First-principles data

crystal	space group	theory	result
Ni2Pd8Al	C2/m	r²SCAN	Ni 3d PDOS at EF (states/eV/Ni atom) 1.07; Pd 4d PDOS at EF (states/eV/Pd atom) 0.63; Al 3p PDOS at EF (states/eV/Al atom) 0.22
CuRhSe4	C2/m	r²SCAN	Cu 3d PDOS at EF (states/eV/Cu atom) 0.092; Rh 4d PDOS at EF (states/eV/Rh atom) 0.25; Se 4p PDOS at EF (states/eV/Se atom) 0.27
VCrC	P3m1	r²SCAN	V 3d PDOS at EF (states/eV/V atom) 0.73; Cr 3d PDOS at EF (states/eV/Cr atom) 0.82; C 2p PDOS at EF (states/eV/C atom) 0.053
Sr2Y3Te6	C2/m	r2SCAN+rVV10	Sr 4d PDOS at EF (states/eV/Sr atom) 0.28; Y 4d PDOS at EF (states/eV/Y atom) 0.73; Te 5s PDOS at EF (states/eV/Te atom) 0.002; Te 5p PDOS at EF (states/eV/Te atom) 0.043
PdAu6In2	C2/m	r²SCAN	Pd 4d PDOS at EF (states/eV/Pd atom) 0.21; Au 5d PDOS at EF (states/eV/Au atom) 0.083; In 5s PDOS at EF (states/eV/In atom) 0.12; In 5p PDOS at EF (states/eV/In atom) 0.36
Sc2MgPd4In	P4/mmm	r²SCAN	Sc 3d PDOS at EF (states/eV/Sc atom) 0.78; Pd 4d PDOS at EF (states/eV/Pd atom) 0.21; In 5s PDOS at EF (states/eV/In atom) 0.064; In 5p PDOS at EF (states/eV/In atom) 0.58
Zr2Mn3Ru	P63/mmc	r²SCAN	Zr 4d PDOS at EF (states/eV/Zr atom) 1.06; Mn 3d PDOS at EF (states/eV/Mn atom) 0.67; Ru 4d PDOS at EF (states/eV/Ru atom) 0.48
CaIrZn3	Cmcm	r²SCAN	Ca 3d PDOS at EF (states/eV/Ca atom) 0.43; Ir 5d PDOS at EF (states/eV/Ir atom) 0.90; Zn 3d PDOS at EF (states/eV/Zn atom) 0.013
Bi2AsSe	P2/c	r2SCAN+rVV10	Bi 6s PDOS at EF (states/eV/Bi atom) 0.019; Bi 6p PDOS at EF (states/eV/Bi atom) 0.57; As 4s PDOS at EF (states/eV/As atom) 0.061; As 4p PDOS at EF (states/eV/As atom) 0.19; Se 4p PDOS at EF (states/eV/Se atom) 0.16
Mg6Rh2Ir	P-3m1	r²SCAN	Rh 4d PDOS at EF (states/eV/Rh atom) 0.37; Ir 5d PDOS at EF (states/eV/Ir atom) 0.29
ordered ScIn1.5Ga1.5	Pmmm	r²SCAN	Sc 3d PDOS at EF (states/eV/Sc atom) 0.63; In 5s PDOS at EF (states/eV/In atom) 0.079; In 5p PDOS at EF (states/eV/In atom) 0.23; Ga 4s PDOS at EF (states/eV/Ga atom) 0.12; Ga 4p PDOS at EF (states/eV/Ga atom) 0.23
ScZr6Zn	Amm2	r²SCAN	Sc 3d PDOS at EF (states/eV/Sc atom) 1.22; Zr 4d PDOS at EF (states/eV/Zr atom) 1.22; Zn 3d PDOS at EF (states/eV/Zn atom) 0.020